{"formula": "amorphous oxide of In and Ga in the atomic ratio 1:5", "case": "O atom (bonded to 3 Ga; 2.69 Å from the defect) at interstitial H (charge -1; as a hydroxyl; nearest metals Ga at 2.2 Å, Ga at 2.3 Å, Ga at 2.3 Å, Ga at 2.6 Å and Ga at 2.7 Å)", "xc": "r²SCAN", "remark": "such values missed their lab check; a learned potential made the glass; metals trap two of the electrons, and in HSE06 such forms are almost never as stable as charge +1; includes a lasting rearrangement of the glass", "¹⁷O C_Q [MHz]": 5.92, "asymmetry parameter of the nuclear quadrupole interaction": 0.30}
{"formula": "a-Ga2O3", "case": "O atom (bonded to 3 Ga; 2.45 Å from the defect) at an O vacancy (charge +2; the missing O was bonded to 3 Ga; nearest metals Ga at 1.8 Å, Ga at 2.1 Å, Ga at 2.4 Å, Ga at 2.8 Å and Ga at 3.3 Å)", "xc": "HSE06 on r2SCAN geometries", "remark": "such values missed their lab check; a learned potential made the glass; the structure isn't a minimum in HSE06; includes a lasting rearrangement of the glass", "¹⁷O C_Q [MHz]": 6.56}
{"formula": "amorphous oxide of In and Zn in the atomic ratio 1:2", "case": "O atom (bonded to 1 In and 2 Zn; 3.93 Å from the defect) at interstitial H (charge -1; as a hydroxyl; nearest metals Zn at 2.4 Å, Zn at 2.5 Å, In at 2.9 Å, Zn at 3.0 Å and In at 3.1 Å)", "xc": "LAK on r2SCAN geometries", "remark": "such values missed their lab check; a learned potential made the glass; it may ionize in a larger cell; metals trap two of the electrons, and in HSE06 such forms are almost never as stable as charge +1; includes a lasting rearrangement of the glass", "¹⁷O C_Q [MHz]": 4.18}
{"formula": "amorphous oxide of In and Zn in the atomic ratio 5:1", "case": "O atom (bonded to 3 In and 1 Zn at 1.97 to 2.30 Å), no defects, quench #5", "xc": "LAK on r2SCAN geometries", "remark": "such values missed their lab check; a learned potential made the glass", "¹⁷O C_Q [MHz]": -1.86}
{"formula": "amorphous In-Zn oxide (In:Zn = 1:1)", "case": "O atom (bonded to 1 In and 3 Zn; to 1 In and 2 Zn without the defect; 3.02 Å from the defect) at an O vacancy (charge 0; the missing O was bonded to 1 In and 3 Zn; nearest metals In at 1.5 Å, Zn at 1.9 Å, Zn at 2.2 Å, Zn at 2.9 Å and Zn at 3.3 Å)", "xc": "LAK on r2SCAN geometries", "remark": "such values missed their lab check; a learned potential made the glass", "¹⁷O C_Q [MHz]": -3.15}
{"formula": "amorphous In-Zn oxide (In:Zn = 2:1)", "case": "O atom (bonded to 3 In; to 4 In without the defect; 2.29 Å from the defect) at an O vacancy holding two H (charge 0; as two H on metals; the missing O was bonded to 3 In and 1 Zn; nearest metals In at 2.0 Å, In at 2.1 Å, In at 2.4 Å, Zn at 2.7 Å and In at 3.3 Å)", "xc": "LAK on r2SCAN geometries", "remark": "such values missed their lab check; a learned potential made the glass", "¹⁷O C_Q [MHz]": 2.84}
{"formula": "amorphous oxide of In and Ga in the atomic ratio 1:2", "case": "O atom (bonded to 1 In and 2 Ga; to 2 In and 2 Ga without the defect; 2.89 Å from the defect) at an O vacancy (charge 0; the missing O was bonded to 1 In and 2 Ga; nearest metals Ga at 1.7 Å, In at 1.8 Å, Ga at 2.4 Å, Ga at 3.4 Å and Ga at 3.4 Å)", "xc": "r²SCAN", "remark": "such values missed their lab check; a learned potential made the glass; it may ionize in a larger cell", "¹⁷O C_Q [MHz]": -3.23, "asymmetry parameter of the nuclear quadrupole interaction": 0.88}
{"formula": "amorphous oxide of Ga and Zn in the atomic ratio 2:1", "case": "O atom (bonded to 2 Ga and 1 Zn at 1.81 to 2.04 Å), no defects, quench #7", "xc": "r2SCAN with semicore states", "remark": "such values missed their lab check; a learned potential made the glass", "¹⁷O C_Q [MHz]": 5.53}